According to HSE, orthorhombic Na2FeSnS4 [#42] (on the lattice of Ag2FeSnS4) has a calculated band gap of 2.25 eV. In experiments on unstrained NaSn0.5Fe0.5S2 (alloy, trigonal, R-3m), the band gap is 1.5 eV (powder).
At the HSE level, rhombohedral LaAu [#166] shows a calculated band gap of 0.00 eV.
At the HSE level, hexagonal Sc3O [#182] (+0.5% biaxial strain in the (0001) plane) shows a calculated band gap of 0.00 eV.
At the r²SCAN level, orthorhombic Ga2B2N3As [#44] shows a calculated band gap of 2.11 eV.
At the HSE level, monoclinic Y5O7 [#12] (+1.5% uniaxial strain along [010]) shows a calculated band gap of 0.00 eV.
At the DD-PBE0 level, tetragonal PF5 (phosphorus pentafluoride) [#85] shows a calculated band gap of 13.41 eV.
According to HSE, orthorhombic Y3Cu4Ge4 [#71] (+1.5% uniaxial strain along [001]) has a calculated band gap of 0.00 eV.
At the WC level, monoclinic LaMoN3 [#11] (+2% biaxial strain in the (001) plane) shows a calculated band gap of 1.34 eV.
According to LDA, tetragonal La2Ni4ZnGa3 [#115] (+2.4% uniaxial strain along [110]) has a calculated band gap of 0.00 eV.
According to HSE, Be3Zn4S5Se2 [R3m] (+6.75% shear strain between [1-100] and [0001]) has a calculated band gap of 3.71 eV.
At the HSE06+D3 level, monoclinic Ca2SOCl2 [#5] shows a calculated band gap of 3.49 eV.
According to PBE0, orthorhombic In3AlP2Sb2 [#38] (+2% uniaxial strain along [100], other dimensions held) (remark: doubtful: the run may have ended in a false, metastable or unconverged electronic or spin state) has a calculated band gap of 0.23 eV.